Formula & System & Method & Remark & Result \\
\hline
interstitial H near the interface of Si3N4 on GaN(1-100) & 3.4 Å into the amorphous Si3N4 from interface 2, bonded to 1 N at charge +1, bonded to 1 Si at charge -1 & HISS & one site in one model; a metastable level in HSE06; the H stays a proton, with its electrons on the stack's own atoms; the same calculation in HSE06 missed its lab check & 0/-1 CTL relative to the GaN VBM 3.14 eV \\
an N dangling bond (backed by three Ga) with S in place of the N near the interface of SiO2 on the polar faces of GaN & 1.1 Å into the GaN from interface 2, the N face, (000-1), of GaN against SiO2 & r²SCAN & one site in one model; the defect moves or rebonds away from this site; the same calculation in HSE06 missed its lab check & +2/0 CTL relative to the GaN VBM 0.39 eV \\
V_O–2H complex near the Al$_2$SiO$_5$/GaN(0001) interface & a-Al$_2$SiO$_5$/GaN(0001) Ga-face, interface 1, 0.8 Å into the a-Al$_2$SiO$_5$ & r²SCAN & one site in one model; one charge is only metastable; the passivant doesn't stay bonded at the defect; its depth differs with its charge; the same calculation in HSE06 missed its lab check & +3/+2 CTL relative to the GaN VBM -0.24 eV \\